DFT results

- tetragonal SrTiO3, oxygen vacancy defect neighboring a strontium vacancy defect (Vac_O–Vac_Sr), charge 0, on the O site with 2 Ti at 1.96 Å and 4 Sr at 2.67 to 2.85 Å, atom: Sr with 11 O at 2.60 to 2.92 Å, 2.8 Å from the defect: HSE06 ΔSCF on r2SCAN geometries (remark: such values missed their lab check, which had only other elements) ΔBE(Sr 3d) vs. defect-free bulk -0.09 eV